DFT results

Q: What does DFT-r2SCAN give for V2Sm2O3S2 (space group I4/mmm, tetragonal) (remark: 4f moments left out)?
A: The total magnetic moment per atom is 0.0 μB/atom.

Task: estimate the DFT-HSE06 result for Ba4O8IH (space group Amm2, orthorhombic).
Answer: theoretical VBM–CBM gap 2.6 eV

Task: estimate the DFT-r2SCAN result for NbTiSrRbO6 (space group Cm, monoclinic).
Answer: ΔEf -3.1 eV per atom

Task: estimate the DFT-r2SCAN result for BaBeBF7 (space group R3m, rhombohedral).
Answer: atomic volume 14 Å³/atom